r²SCAN+rVV10 predicts that the etch step *AlCl2 + *Cl → AlCl3(g) (the Al is an adatom, and takes Cl from the terrace) on NiAl(110) surface carrying 4.3 Cl atoms per nm² on its terrace (in-plane supercell area: 0.92 nm2) (remark: not checked against measurements) has an energy change of reaction through to fully separated products of 2.00 eV, a ΔE to the adsorbed final state, prior to desorption of -0.01 eV and a desorption energy of the gaseous reaction product of 2.01 eV.

r²SCAN+rVV10//rev-vdW-DF2 gives the reaction Ir(Me-amd)* + H* → Ir* + HMe-amd* on Si-terminated IrSi(011) (axes b < a < c) (HMe-amd: N,N'-dimethylacetamidine, Me-amd: N,N'-dimethylacetamidinate) (remark: this method puts whole depositions too far uphill) a ΔE_r (each adsorbed species calculated separately) of 0.80 eV.

rev-vdW-DF2 predicts that the reaction Ru(Cp)* → Ru(cyclo[CCHCHCHCH])* + H* on Ru(0001) (remark: this method puts whole depositions too far uphill) has a ΔE_r (each adsorbed species calculated separately) of -0.18 eV.

HSE06-D3(BJ)//r²SCAN+rVV10 with a ωB97M-V cluster correction gives the etch step (*O)3Hf(OH) + HCl(g) → (*O)3HfCl + H2O(g) (HCl replacing OH; Hf in place of the reacting Si atom) on low-cristobalite SiO2(101) carrying 4.9 single silanol (≡Si–OH) sites per nm² (lateral cell size: 1.63 nm²) (remark: not checked against measurements) a ΔE_rxn with reactants and products at infinite separation of -0.41 eV, a reaction energy ΔE_r (free reactants to adsorbed products, desorption excluded) of -1.00 eV and an energy required to desorb the volatile reaction product of 0.59 eV.

RPBE//rev-vdW-DF2 gives the elementary step MoN(CO)2* + * → MoN(CO)* + CO* on Mo(110) (remark: this method puts whole depositions too far uphill) a ΔE_r (each adsorbed species calculated separately) of 0.05 eV.

optB88-vdW//r²SCAN+rVV10 predicts that the reaction [C2H3O2]* + MoCl5 → Cl* + [C2H3O2]MoCl4* at a full inhibitor layer of acetic acid (bound by AcOH → C2H3O2* + ½ H2; 6.8 per nm²) on bare Co(0001) surface (1.47 nm² periodic slab model) (remark: not checked against measurements; a chelated product may be lower; a product has no bond to the surface, and might desorb) has a reaction energy to the adsorbed products, relative to the separated reactants of -1.83 eV.

PBE0-D3(BJ) on r²SCAN+rVV10 geometries predicts that the reaction Si-O + NH3 → Si-NH2 + H-O of one molecule with one Si-O bond in amorphous Al2SiO5 (at one 1.57 Å bond picked as typical, with the attacked Si bonded to 4 O, and the leaving O to 1 Si and 1 Al at an angle of 162° to the bond) (remark: the same calculation in r2SCAN+rVV10 missed its lab check on reaction energies; a learned potential made the glass; other bonds change too; the search is unsure in glasses with a metal; the attacked bond doesn't fully break) has a reaction energy relative to the gas-phase molecule and the pristine glass (negative = exothermic) of 0.81 eV.

RPBE//r²SCAN+rVV10 gives the reaction Zr(NMe2)4 → Zr(NMe2)3* + NMe2* (Zr(NMe2)4 = tetrakis(dimethylamido)zirconium) on bare W(110) surface (1.13 nm² periodic slab model) (remark: not checked against measurements) a reaction energy to the adsorbed products, relative to the separated reactants of -0.59 eV.

optB88-vdW//rev-vdW-DF2 predicts that the reaction cyclo[C(CH2CH3)(SiI2)CHCHCHCH]* → cyclo[C(CH2CH3)(SiI)CHCHCHCH]* + I* on Ru/Si-terminated CsCl-type RuSi(110) (remark: not checked against measurements) has a ΔE_r (each adsorbed species calculated separately) of -0.11 eV.

rev-vdW-DF2 predicts that the reaction CCCC* → 2 C2* on Al-terminated γ-TiAl(110) (remark: not checked against measurements) has a ΔE_r (each adsorbed species calculated separately) of 0.16 eV.

rev-vdW-DF2 gives the reaction ring-C6* → chain-C6* on Si-terminated C54-TiSi2(111) (chain-C6: a chain of bare carbon atoms, ring-C6: a ring of bare carbon atoms) (remark: not checked against measurements; the surface itself rearranges) a ΔE_r (each adsorbed species calculated separately) of -0.86 eV.

RPBE//rev-vdW-DF2 gives dissociation of adsorbed SiBrI into SiBr* and I* on Si-terminated t-MoSi2(112) (tetragonal) (remark: not checked against measurements; the surface itself rearranges) a ΔE_r (each adsorbed species calculated separately) of -0.44 eV.

r²SCAN+rVV10//rev-vdW-DF2 predicts that loss of one F atom from adsorbed Al(CH3)2ClF to the surface, forming Al(CH3)2Cl* and F*, on Al-terminated Al3Ti(110) (remark: this method puts whole depositions too far uphill; an adsorbate has partly split) has a ΔE_r (each adsorbed species calculated separately) of 0.62 eV.

r²SCAN+rVV10//rev-vdW-DF2 gives the reaction Ir(CH2CHCH2)(CH2CHCH)* → Ir(CH2CHCH2)* + CH2CHCH* on Ir(111) (remark: this method puts whole depositions too far uphill) a ΔE_r (each adsorbed species calculated separately) of 0.10 eV.

HSE06-D3(BJ)//r²SCAN+rVV10 with a ωB97M-V cluster correction predicts that the etch step (*Ge)GeCl3 → *GeCl + GeCl2(g) (GeCl2 leaving; once the site has reacted with 2 HCl) on Ge(111) with one Cl on each top Ge atom (in-plane supercell area: 1.25 nm2) (remark: not checked against measurements; includes the strain of a crowded layer) has a ΔE to the adsorbed final state, prior to desorption of -0.56 eV.

RPBE//r²SCAN+rVV10 predicts that the reaction SiH2* → SiH* + H* (decomposition of an adsorbed fragment; the group's H moves to a surface Si atom that is bonded to its site) bridging neighbouring atoms of two dimers in one row (Si and Si) on otherwise clean Si(001)-2×1, with one C atom just under the site (2.36 nm² cell) (remark: not checked against measurements) has an E_rxn to the product, at the best site located of -0.67 eV.

optB88-vdW//rev-vdW-DF2 gives CCH2CHC(ads) → CCHCHC(ads) + H(ads) on the Rh(211) surface (remark: not checked against measurements) a ΔE_r (each adsorbed species calculated separately) of -0.25 eV.

r²SCAN+rVV10//rev-vdW-DF2 gives the reaction Al(C2H5)2Cl* → Al(C2H5)2* + Cl* on Al/Ir-terminated IrAl(110) (remark: this method puts whole depositions too far uphill) a ΔE_r (each adsorbed species calculated separately) of 0.13 eV.

RPBE//r²SCAN+rVV10 gives the reaction Si2H5* → SiH* + SiH4(g) (elimination from an adsorbed fragment; the group's SiH3 leaves with one of its own H atoms) at the two atoms of one dimer (Si-Si2H5 and Si-H) on otherwise H-covered Si(001) with a (2×1) reconstruction (2.36 nm² simulation cell) (remark: not checked against measurements) a net reaction energy to the desorbed, separated products of 1.77 eV, an energy change of reaction up to the adsorbed products of 1.98 eV and an energy cost of desorbing the gaseous product from the surface of -0.21 eV.

r²SCAN+rVV10 gives the reaction Cl* + H* → HCl(g) (recombinative desorption) at neighbouring atoms of two dimers in one row (Ge-Cl and Ge-H) on otherwise clean Ge(001)-2×1 in which the first atom's dimer partner is one C atom (2.56 nm² simulation cell) (remark: not checked against measurements) a net reaction energy to the desorbed, separated products of 1.65 eV, an energy change of reaction up to the adsorbed products of 1.52 eV and an energy cost of desorbing the gaseous product from the surface of 0.13 eV.

optB88-vdW//rev-vdW-DF2 gives the reaction CH3OH* → CH3O* + H* on Al-terminated Al3Ta(110) (remark: not checked against measurements) a ΔE_r (each adsorbed species calculated separately) of -0.91 eV.

optB88-vdW//r²SCAN+rVV10 predicts that the reaction Si-H* + SiMe3(NMe2) → Si-SiMe3* + HNMe2 (SiMe3(NMe2) = (dimethylamino)trimethylsilane) on (0001) face of beta-Si3N4 carrying 6.0 silicon-hydrogen bonds and 6.0 NH groups per square nanometre (1.50 nm² periodic slab model) (remark: not checked against measurements) has a reaction energy to the adsorbed products, relative to the separated reactants of -0.06 eV, a reaction energy between isolated reactants and isolated products of 0.46 eV and a reaction energy for desorption of the gaseous product of 0.53 eV.

rev-vdW-DF2 predicts that cleavage of SiF3N(CH3)2* into N(CH3)2* and SiF3* on MnP-type RhSi(011) terminated by Si (axis convention b < a < c) (remark: not checked against measurements) has a ΔE_r (each adsorbed species calculated separately) of -0.56 eV.

rev-vdW-DF2 gives the reaction cyclo[CCCHCHCH]* → CHCHCHCC* on Mo/N-terminated β-Mo2N(001) (remark: not checked against measurements) a ΔE_r (each adsorbed species calculated separately) of 0.00 eV.

optB88-vdW//rev-vdW-DF2 gives the reaction HCN* → CH* + N* on Si-terminated HfSi(210) (axes b < c < a) (remark: not checked against measurements) a ΔE_r (each adsorbed species calculated separately) of -0.98 eV.

HSE06-D3(BJ)//r²SCAN+rVV10 predicts that the reaction O-[C3H9Si]* + Hf(NMe2)4 → O-Hf(NMe2)3* + [C3H9Si]NMe2 (Hf(NMe2)4 = tetrakis(dimethylamido)hafnium) at a full inhibitor layer of (diethylamino)trimethylsilane (bound by SiMe3(NEt2) + H* → SiC3H9* + C4H11N; 2.5 per nm²), less one molecule per cell, on amorphous HfO2 with 6.7 OH per nm² (1.19 nm² cell) (remark: not checked against measurements; one patch of a glass that a learned potential made; other bonds change too) has a reaction energy to the adsorbed products, relative to the separated reactants of -1.44 eV and a reaction energy between isolated reactants and isolated products of -0.56 eV.

rev-vdW-DF2 gives SiHCl3(ads) → SiHCl2(ads) + Cl(ads) on the Ni(111) surface (remark: not checked against measurements) a ΔE_r (each adsorbed species calculated separately) of -1.48 eV.

ωB97M-V//r²SCAN+rVV10 gives the reaction Ru(CO)3(tmm·H)* + H2 → Ru(CO)2(tmm·H)(H2)* + CO on hydroxylated monoclinic ZrO2(-111), with 4.5 bridging OH per nm², carrying the product of O-H* + Ru(tmm)(CO)3 → O-Ru(CO)3(tmm·H)* (1.33 nm² periodic slab model) (remark: not checked against measurements) a reaction energy to the adsorbed products, relative to the separated reactants of 0.36 eV, a reaction energy between isolated reactants and isolated products of 0.78 eV and a reaction energy for desorption of the gaseous product of 0.42 eV.

optB88-vdW//rev-vdW-DF2 predicts that CH2C(CH)N* → CH2CN* + CH* on Si-terminated TaSi2(10-12) (remark: not checked against measurements) has a ΔE_r (each adsorbed species calculated separately) of 0.21 eV.

r²SCAN+rVV10//rev-vdW-DF2 predicts that the reaction CH3CCHC(CH2)O* → CH3CCHCCH2* + O* on Sc/Si-terminated ScSi(010) (axes c < a < b) (remark: not checked against measurements; the program warned about an electronic state) has a ΔE_r (each adsorbed species calculated separately) of -0.43 eV.

r²SCAN+rVV10//rev-vdW-DF2 predicts that loss of one H atom from adsorbed CHOH to the surface, forming COH* and H*, on Al-terminated RuAl(100) (remark: not checked against measurements) has a ΔE_r (each adsorbed species calculated separately) of 0.88 eV.

rev-vdW-DF2//r²SCAN+rVV10 predicts that the reaction Ru(tmm)(CO)3 → Ru(tmm)(CO)2* + CO* (Ru(tmm)(CO)3 = tricarbonyl(trimethylenemethane)ruthenium) at a full inhibitor layer of methanethiol (bound by MeSH → CH3S* + ½ H2; 6.2 per nm²), less one molecule per cell, on bare TiN(100) (1.78 nm² cell) (remark: not checked against measurements; other bonds change too) has a reaction energy to the adsorbed products, relative to the separated reactants of 0.91 eV.